First-principles data

| Formula | Symmetry | Case | Method | Remark | Result |
|---|---|---|---|---|---|
| Au₅Ag₄Zn₄ | P1̄, no. 2 | neutral gold-on-silver antisite (AuAg), 26-atom cell, μi = μi(pure element) | HSE06 | doubtful: it includes the strain energy of another functional's geometry | formation energy -0.16 eV |
| (010) La₅YIn₆ surface | Immm, no. 71 | 7.7 Å thick | MS-PBEl | - | work function 3.50 eV |
| Mn₂O₃ | Ia3̄, no. 206 | neutral interstitial hydrogen atom (Hᵢ), 40-atom supercell | r²SCAN | - | largest shift of a host atom 0.111 Å |
| (110) cubic Li₂S surface | - | 10.1 Å thick | PBEsol | - | computed band gap 3.37 eV |
| (100) Fe₆Ga₂Al surface | C2/m, no. 12 | 7.9 Å thick | r²SCAN | doubtful: the cells may differ in a second way, such as a distortion that only some of them made, so their differences needn't come from the stated change | surface energy 1.88 J/m² |
| Zr₃SSe₃Te₂ | P3m1, no. 156 | antimony incorporated on the tellurium sublattice (SbTe) (site 1 of 2), 1-in-8 replacement | MS-PBEl | - | density of states within about 0.4 eV of the Fermi level 0.234 states/eV per atom |
| V₉Se₈ | P1, no. 1 | bismuth incorporated on the selenium sublattice (Bi_Se) (site 2 of 8), 1-in-16 replacement | r²SCAN | - | lattice constant a 6.741 Å; lattice constant b 6.793 Å; lattice constant c 6.848 Å; mean distance from the doped site to its 6 nearest neighbours 2.767 Å; change in volume per atom 2.032 % |
| (101̄0) Cs₅CuAs₂ surface | R3̄m, no. 166 | 8.8 Å thick | r²SCAN | - | mean distance to the nearest neighbour 3.077 Å; distance between the film's outermost nuclei 11.10 Å; shortest distance between two atoms 2.273 Å |